First-principles data

gaseous ZnH(tBu), name: (tert-butyl)hydridozinc / binary-encounter-Bethe (BEB) theory on G0W0 levels//ωB97X-D3(BJ) (remark: this method missed its lab check) / maximum total EI cross section 15.3 Å²
bare cubic TaN(100), distorted, N atom (bonded to 2 C and Si, and to Ta of the surface; one of 2 alike) of intact adsorbed SiH(NMe2)3, coverage 0.65 per nm² / r²SCAN ΔSCF on r²SCAN+rVV10 geometries (remark: its lab check passed, but had no case like this; the thin slab distorts; the surface is metastable, as it has a lower form; the slab is probably too thin, so it may be 0.4 eV off; the hole is probably overscreened in this small cell) / N 1s core-level binding energy relative to EF (calibrated against one experimental peak) 399.54 eV / ΔBE(N 1s) vs. the substrate peak 1.11 eV / screening component of the substrate-referenced nitrogen 1s binding-energy shift 1.32 eV
CH3CH2O on PF3/Mo(110) at a precoverage of 3.6 PF3/nm², cell cross-section 1.12 nm^2 / rev-vdW-DF2 (remark: this method missed its lab check on clean surfaces) / energy of formation from CH4(g), H2O(g) and H2(g) -0.29 eV / ΔE_ads relative to the clean surface (positive = weaker adsorption) -0.13 eV
C in #227, magnesium-vacancy complex, total magnetization (μB): 3 for q = -1, 2 for q = -2 / HSE06 (remark: the spin is unsure; such values missed their lab check) / photoluminescence linewidth at 0 K for recombination of a conduction-band electron with the defect in charge state -1 0.21 eV / emission bandwidth at 0 K for hole capture by a center of charge -2 0.21 eV
scission of the Si-N bond of Si(OH)3-NHSiH3 (a Si3N4 model cluster) by HF2⁻ in aqueous solution, extra explicit waters: 4, etchant: 1 M, mechanism: associative / ωB97M-V/SMD//B3LYP-D4 (remark: this method missed its lab check) / ΔEel(separated reactants → product complex) -95.5 kJ mol⁻¹
extra hydrogen atom in an interstitial position near the boundary between Al2O3 (amorphous) and MoS2 (monolayer), 0.4 Å into monolayer MoS2 from interface 1, bonded to 1 O in charge state +1 and to 1 S in charge state -1 / HISS (remark: one site in one model; shallow levels aren't counted; its depth differs with its charge) / energetically favoured defect charge q throughout the energy gap of single-layer MoS2 1 e
α-SiO2(0001) (quartz) with 9.7 geminal Si–OH groups per nm², In atom (bonded to 3 Cl, and to O of the surface) of intact adsorbed InCl3, adsorbed at a surface density of 0.70 × 10¹⁴ per cm² / HSE06 ΔSCF on r²SCAN+rVV10 geometries (remark: not checked against measurements) / EB(In 3d5/2) − EB(In 3d5/2 of In bonded to 3 Cl in gas-phase InCl3) -1.63 eV
elementary step N(CH3)2* → CH3NCH2* + H* on the Al/Cu-terminated η2-CuAl(001) surface, with cell axes ordered b < c < a / r²SCAN+rVV10//rev-vdW-DF2 (remark: not checked against measurements) / ΔE_rxn (species adsorbed separately) 0.24 eV
the aqueous cleavage of the Si-Cl bond of Si(SiH3)3-Cl (a cluster model of silicon after a halogen's etch) by water, 1 further explicit water, in pure water, direct path with no adduct / PBE0-D3(BJ)/SMD//B3LYP-D4 (remark: this method missed its lab check; the change with temperature is unreliable; rough, as its top isn't a saddle; a lower path may exist) / common logarithm of the transition-state theory (TST) rate per bond per second in pure water at 80 °C -1.3 / common logarithm of the transition-state theory (TST) rate per bond per second in pure water at 160 °C 0.0
monoclinic ZrO2 in P21/c, Nb on Zr's site next to Si on Zr's site, charge -1, spin 1, about C1 symmetry, nucleus: Zr with 7 O at 2.07 to 2.26 Å, 3.45 Å from the atom with the most spin / r²SCAN on HSE06 geometries (remark: hardly checked against measurements for such a metal; the isotropic part is numerically unsure by about 3 MHz; the isotropic part lacks core polarization; in a test radical the isotropic part was over 25% off the all-electron value) / isotropic hyperfine parameter a for zirconium-91 -3.23 MHz
GaN(10-10) with Ga-NH2 and N-H surface groups, one on each top Ga and N atom, reaction NH2* + N2H4 → NHNH2* + NH3 (surface group's replacement), periodic surface cell, 0.99 nm² / rev-vdW-DF2//r²SCAN+rVV10 (remark: not checked against measurements; a lower path may exist) / activation energy with respect to the adsorbed reactant 1.78 eV / ETS − E(separated reactants) 1.26 eV / reverse barrier from the adsorbed products 1.62 eV
alpha-Al2O3, complex formed by substitutional carbon on the aluminum site and substitutional zinc on the aluminum site, charge +2, spin 1, about C1 symmetry, nucleus: O with 4 Al at 1.86 to 2.03 Å, 2.54 Å from the atom with the most spin / PBEsol on HSE06 geometries / ¹⁷O Fermi contact term -3.51 MHz / anisotropic ¹⁷O hyperfine coupling constant b (A∥ = a + 2b) -7.66 MHz / ¹⁷O nuclear quadrupole coupling e²Qq/h 1.00 MHz / Voronoi spin population of the atom 0.093 electrons
IrSi in #62, fluorine trapped by the silicon vacancy / r²SCAN+rVV10 on rescaled r²SCAN geometries (remark: not checked against measurements) / log10 of the vacancy concentration per host atom required to trap 50% of the F at 100 °C -32.0 / log10 of the vacancy concentration per host atom required to trap 50% of the F at 400 °C -18.1 / log10 of the vacancy concentration per host atom required to trap 50% of the F at 800 °C -11.6
clean NiSi(010) slab (Miller indices referred to the Pnma cell with b shortest), C atom (bonded to 3 H and C; one of 3 alike) of intact adsorbed tBuNH2, adsorbed at a surface density of 0.89 × 10¹⁴ per cm² / RPBE ΔSCF on r²SCAN+rVV10 geometries (remark: not checked against measurements; the thin slab distorts; the surface is metastable, as it has a lower form) / core-level C 1s binding-energy shift (relative to C bonded to 3 H and C in gaseous tBuNH2, after adding the adsorbate-free surface's work function) -0.66 eV
Zr–N bond scission by HF(aq) in the Zr(OH)3-NHZr(OH)3 cluster model of an oxidized Zr nitride surface, 3 additional explicit water molecules, 1 M etchant, pathway in which the metal first binds the incoming group / ωB97M-V/SMD//B3LYP-D4 (remark: this method missed its lab check; the change with temperature is unreliable; the metal has fewer neighbors than in many solids, so may react far more easily than its film; the metal may hold too few waters; ωB97M-V's barriers on metals are below measured ones; forms with a further bridge, which can be much lower, were left out) / effective activation Gibbs energy at 80 °C (maximum rise above the lowest preceding minimum, reactants included) 57.2 kJ mol⁻¹ / log10 k (Eyring, per bond, k in s⁻¹, 80 °C, 1 M etchant) 4.4
alpha-quartz GeO2, substitutional aluminum on the germanium site, total magnetization (μB): 2 for q = +1, 1 for q = 0, metastable minimum for q = 0 / HISS / configuration coordinate displacement ΔQ for the +1/0 transition 2.86 amu^½ Å / max. atomic displacement, +1/0 0.20 Å